First-principles data

Calculations on Zr single atom on defective free-standing 1H-TaS2 monolayer with one missing Ta atom (where it lands) with rev-vdW-DF2 yield a Bader partial charge of zirconium of 1.83 e, a Zr magnetic moment (Hirshfeld) of 0.00 Bohr magnetons, a total spin moment of the cell of 0 Bohr magnetons and a minimum Zr–S separation of 2.34 angstrom.